Q: What does rMS-RPBEl give for monoclinic ScPdGa4 (#11)?
A: The D(E) averaged from about 0.4 eV below to about 0.4 eV above EF is 0.284 states/eV per atom.

Q: What does DFT (PBEsol) give for an In_Al center (site 3 of 5) in tetragonal TiAl3 (titanium trialuminide) (#139) (8.33% In doping)?
A: The D(E) averaged from about 0.4 eV below to about 0.4 eV above EF is 0.393 states/eV per atom.

Q: What does DFT-LDA give for a neutral Te_Mo center (3-fold site) in orthorhombic Mo3VS4Te4 (#44) (24 atoms/cell)?
A: The D(E) averaged from about 0.4 eV below to about 0.4 eV above EF is 0.527 states/eV per atom.

Q: What does BLYP give for hexagonal NbAu2 (#191)?
A: The D(E) averaged from about 0.4 eV below to about 0.4 eV above EF is 0.468 states/eV per atom.

Q: What does rVV10 give for a neutral H interstitial in Hf3Ti2Se9Te (P3m1) (45-atom cell)?
A: The D(E) averaged from about 0.4 eV below to about 0.4 eV above EF is 0.320 states/eV per atom.

Task: estimate the HSE06 hybrid DFT result for a neutral V_Si center (site 2 of 2) in monoclinic Sn5Ge5Si2 (#8) (36 atoms/cell) (remark: doubtful: a label or description may not fit the structure that was computed).
Answer: D(E) averaged from about 0.4 eV below to about 0.4 eV above EF 0.155 states/eV per atom

Q: What does DFT-LDA give for Mg2Ni3B (R-3m)?
A: The D(E) averaged from about 0.4 eV below to about 0.4 eV above EF is 0.486 states/eV per atom.

Task: estimate the DFT (PBEsol) result for a Ni_Nb center in WC-type niobium nitride (sublattice concentration 1/18).
Answer: D(E) averaged from about 0.4 eV below to about 0.4 eV above EF 0.205 states/eV per atom